Calculated properties

GW (G0W0@r2SCAN) predicts that a (101̄0) surface slab of Na-Sr-Bi compound NaSrBi (thickness ≈ 7 Å, indices referred to the ordered cell, Ca substituted for the outermost Sr) has a theoretical band gap of 1.16 eV.
DFT (PBEsol) gives the (100) surface of BaIrRhB2 (I-4m2) (7.8 Å film) a theoretical band gap of 0.00 eV.